First-principles data

compound	case	method	remark	result
Ga vacancy with added 3 H near the interface of amorphous SiO<sub>2</sub> on amorphous InGaZnO<sub>4</sub>	2.6 Å into the amorphous InGaZnO4 from interface 1	HSE	one site in one model; the passivant doesn't stay bonded at the defect	net spin moment (charge state +5) 1 μB; largest Hirshfeld spin of one atom, on O (charge state +5) 0.47 μB
a Si dangling bond (backed by three N) with P in place of the Si near the interface of SiO2 on Si3N4 (model 2)	2.3 Å into the amorphous Si3N4 from interface 1	HSE	one site in one model	net spin moment (charge state +1) 1 μB; length of the P atom's shortest bond, to N (charge state +1) 1.620 Å; intrinsic atomic orbital (IAO) charge of the P atom (charge state +1) 1.43 e; largest Hirshfeld spin of one atom, on P (charge state +1) 0.54 μB
O vacancy with Mg in place of Hf beside it near the interface of amorphous HfO2 on amorphous In2O3	0.6 Å into the amorphous In2O3 from interface 1	HSE	one site in one model	net spin moment (charge state +1) 1 μB; largest Hirshfeld spin of one atom, on O (charge state +1) 0.58 μB
a Si vacancy near the interface of SiO2 on Si(111)	0.7 Å into the Si from interface 2, at a site bonded to 1 O + 3 Si	HSE	one site in one model	net spin moment (charge state -2) 0.00 μB; shortest distance across the vacancy, O-Si (charge state -2) 1.72 Å
Si dangling bond (backed by two Si and one Ge) with added SH near the interface of HfO2/SiO2 on Si0.75Ge0.25(001) strained to Si	0.5 Å into the Si0.75Ge0.25 from interface 1, the upper (001) face of Si0.75Ge0.25 against SiO2	HSE	one site in one model; its depth differs with its charge	net spin moment (charge state 0) 0.00 μB
O vacancy with added 2 F near the interface of nitrided SiO2 on the polar faces of 4H-SiC	0.6 Å into the amorphous SiO2 from interface 2, the C face, (000-1), of 4H-SiC against nitrided SiO2	HSE	one site in one model; its depth differs with its charge	net spin moment (charge state 0) 0.00 μB
V_In near the Al<sub>2</sub>O<sub>3</sub>/In<sub>0.5</sub>Ga<sub>0.5</sub>As(001) interface (As-terminated In<sub>0.5</sub>Ga<sub>0.5</sub>As)	8.4 Å into the In0.5Ga0.5As from interface 2, the lower As-terminated (001) face of In0.5Ga0.5As against Al2O3, at a site bonded to 4 As	HSE	one site in one model; the defect moves or rebonds away from this site	net spin moment (charge state +2) 1 μB; shortest distance across the vacancy, As-As (charge state +2) 2.47 Å; largest Hirshfeld spin of one atom, on In (charge state +2) 0.32 μB
Si vacancy with added 2 H near the interface of HfO2/SiO2 on Si(001)	3.0 Å into the Si from interface 1, the upper (001) face of Si against SiO2	HSE	one site in one model	net spin moment (charge state -2) 0.00 μB
O vacancy with 2 N in place of 2 O beside it near the interface of Al2SiO5 on GaN(0001)	0.8 Å into the amorphous Al2SiO5 from interface 1, the Ga face, (0001), of GaN against Al2SiO5	HSE	one site in one model; involves a charge at which two N have bonded as N2 or its anion; the defect moves or rebonds away from this site	net spin moment (charge state +4) 0.00 μB
Hf on Si's site near the interface of pseudomorphic Si0.75Ge0.25 on Si(001)	2.0 Å into the Si from interface 1, at a site bonded to 4 Si	HSE	one site in one model	net spin moment (charge state 0) 0.00 μB; length of the Hf atom's shortest bond, to Si (charge state 0) 2.591 Å; intrinsic atomic orbital (IAO) charge of the Hf atom (charge state 0) 0.91 e
an O vacancy with added 2 H near the interface of SiO2 on Si0.75Ge0.25(110) strained to Si	0.3 Å into the amorphous SiO2 from interface 1	HSE	one site in one model; the passivant doesn't stay bonded at the defect	net spin moment (charge state +1) 1 μB; largest Hirshfeld spin of one atom, on Si (charge state +1) 0.26 μB
a Ge dangling bond (backed by three Ge) with P in place of the Ge near the interface of GeO2 on Ge(001)	1.4 Å into the Ge from interface 2	HSE	one site in one model	net spin moment (charge state 0) 0.00 μB; length of the P atom's shortest bond, to Ge (charge state 0) 2.393 Å; intrinsic atomic orbital (IAO) charge of the P atom (charge state 0) -0.10 e
interstitial O near the interface of monoclinic ZrO2(001) on amorphous SiO2	3.6 Å into the monoclinic ZrO2 from interface 1, bonded to 1 O + 3 Zr at charge +2, bonded to 3 Zr at charge -2	HSE	one site in one model; the defect moves or rebonds away from this site	net spin moment (charge state 0) 0.00 μB; length of the O atom's shortest bond, to Zr (charge state 0) 2.065 Å; intrinsic atomic orbital (IAO) charge of the O atom (charge state 0) -0.79 e
single F-for-S substitution in a freestanding 2H-WS<sub>2</sub> monolayer strained in plane to ε<sub>xx</sub> = ε<sub>yy</sub> = +4%	-	HSE	such sites, shapes and spins missed their lab check	net spin moment (charge +1) 0.0 μB; distance from the F atom to its nearest neighbour, W (charge +1) 2.26 Å; Bader charge of the F atom (charge +1) -0.74 e; net spin moment (charge 0) 1 μB; distance from the F atom to its nearest neighbour, W (charge 0) 2.15 Å; Bader charge of the F atom (charge 0) -0.75 e
a Si vacancy near the interface of pseudomorphic Ge on Si(001)	7.5 Å into the Si from interface 1, at a site bonded to 4 Si	HSE	one site in one model	net spin moment (charge state 0) 0.00 μB; shortest distance across the vacancy, Si-Si (charge state 0) 2.94 Å
gallium vacancy near the interface of Si<sub>3</sub>N<sub>4</sub> with the two polar faces of Al<sub>0.25</sub>Ga<sub>0.75</sub>N	0.7 Å into the Al0.25Ga0.75N from interface 1, the metal face, (0001), of Al0.25Ga0.75N against Si3N4, at a site bonded to 4 N	HSE	one site in one model	net spin moment (charge state -1) 2 μB; shortest distance across the vacancy, N-N (charge state -1) 3.17 Å; largest Hirshfeld spin of one atom, on N (charge state -1) 0.79 μB